Simulation summary

Compound & Symmetry & System & Functional & Remark & Result & experiment \\
\hline
Mo4S5Se3 & P3m1 & +1% biaxial strain in the (0001) plane & GFN1-xTB (tight binding) & doubtful: it relaxed to a cell whose proportions differ from the given one's by over 8% & mean electron mass 0.80 m_e & - \\
Zn2SiGeN4 & Pc & -1% biaxial strain in the (001) plane & MACE-MPA-0 (machine-learned potential) & - & energy relative to the unstrained cell 2.430 meV/atom; mean in-plane stress, positive in tension -3.478 GPa & - \\
zirconium nitride ZrN & P63/mmc & - & r²SCAN & - & density of states within about 0.2 eV of the Fermi level 0.261 states/eV per atom & - \\
MgMnSSe & Pmm2 & - & GGA-PBE & not the ground state & shear modulus (Hill average) 16.41 GPa; Young's modulus (Hill average) 44.56 GPa; largest spin moment on one atom 4.161 μB; hole mass (harmonic mean over directions) 0.455 m_e & - \\
TiAl2NbCo8 intermetallic & P3m1 & - & GGA-PBE & - & density of states within about 0.4 eV of the Fermi level 1.174 states/eV per atom; spin polarisation near the Fermi level -21.89 %; largest spin moment on one atom 0.723 μB & - \\
niobium chromium germanide NbCrGe & P-62m & +1.5% uniaxial strain along [0001] & PET-MAD-S 1.6 (machine-learned potential) & - & energy relative to the unstrained cell 2.157 meV/atom; uniaxial stress, positive in tension 3.145 GPa & - \\
copper chloride CuCl & I41/amd & +2.4% uniaxial strain along [100] & r2SCAN+rVV10 & - & calculated band gap 1.7 eV & unstrained CuCl (γ): band gap = 3.4 eV (direct) \\
MgZnO2 & R3m & +1% biaxial strain in the (0001) plane & WC & - & lowest optical phonon at the zone centre (negative if imaginary) 122.3 cm⁻¹ & - \\
magnesium zirconium tin oxide Mg4ZrSnO8 & P2/m & +3% biaxial strain in the (001) plane & GGA-PBEsol & - & volume 12 Å³/atom & - \\
BaSr2Sn3O9 & P4/mmm & +1.6% biaxial strain in the (001) plane, other dimensions held & rigid-ion Morse (force field) & - & energy relative to the unstrained cell 7.660 meV/atom; mean in-plane stress, positive in tension 5.372 GPa & - \\
copper indium oxide CuInO2 & P3m1 & - & GGA-PBE & - & energy of formation -0.9 eV/atom & - \\
lead titanium tin oxide Pb3Ti2SnO9 & Pm & - & GGA-PBE & - & lattice constant a 6.247 Å; lattice constant b 3.863 Å; lattice constant c 9.144 Å; density 7.419 g/cm³; mean distance to the nearest neighbour 2.026 Å; β of the conventional cell 96.22 ° & - \\